Simulation summary

Crystal; System; Method; Remark; ¹⁷O quadrupole coupling constant (C_Q) [MHz]
melt-quenched amorphous InGaZnO4 (quench rate 3 K/ps); "O atom (bonded to 1 In, 1 Ga and 2 Zn; to 1 In and 3 Zn without the defect; 2.91 Å from the defect) at an O vacancy holding one H (charge -1; as H on metal; the missing O was bonded to 2 In, 1 Ga and 1 Zn; nearest metals In at 1.3 Å, In at 2.1 Å, Ga at 2.3 Å, Zn at 2.7 Å and Ga at 3.4 Å)"; HSE06 on r²SCAN geometries; "such values missed their lab check; a learned potential made the glass; metals trap two of the electrons, and in HSE06 such forms are almost never as stable as charge +1"; 2.56